Calculated properties

Cl1 Cs6 Ho21 S34 (C2/m) by r²SCAN+rVV10 shifted to the HSE06 gap => refractive index at 589 nm (at 7° from a) 2.38, refractive index at 589 nm (along b) 2.39, refractive index at 589 nm (nearly perpendicular to the ab plane) 2.40
Cs$_3$B$_3$O$_4$(OH)$_4$·2H$_2$O (Cmc2$_1$) by r²SCAN shifted to the HSE06 gap => refractive index at 589 nm (along a) 1.60, refractive index at 589 nm (along b) 1.60, refractive index at 589 nm (along c) 1.57
C$_9$H$_8$O$_4$S (P-1) by r²SCAN+rVV10 shifted to the HSE06 gap => refractive index at 589 nm (at 50° from c) 1.58, refractive index at 589 nm (at 24° from b) 1.98, refractive index at 589 nm (at 52° from a) 2.03
Ba1 O3 S1 (Pm) by r²SCAN shifted to the HSE06 gap => refractive index at 589 nm (nearly perpendicular to the ab plane) 1.73, refractive index at 589 nm (at 4° from a) 1.76, refractive index at 589 nm (along b) 1.78
Cs3 K1 S8 W2 (P-3m1) by r²SCAN+rVV10 shifted to the HSE06 gap => refractive index at 589 nm (across c) 2.27, refractive index at 589 nm (along c) 2.32
K$_2$Co$_3$(P$_2$O$_7$)$_2$·2H$_2$O (P2$_1$/c) by r²SCAN+U shifted to the HSE06 gap => refractive index at 589 nm (along b) 1.62, refractive index at 589 nm (at 23° from c) 1.62, refractive index at 589 nm (at 13° from a) 1.63
LaBiOS2 (P4/nmm) by r²SCAN+rVV10 shifted to the HSE06 gap => refractive index at 589 nm (across c) 4.53, refractive index at 589 nm (along c) 3.21
Cl5 Fr2 O1 W1 (I4mm) by r²SCAN+U+rVV10 shifted to the HSE06 gap => refractive index at 589 nm (across c) 1.91, refractive index at 589 nm (along c) 1.94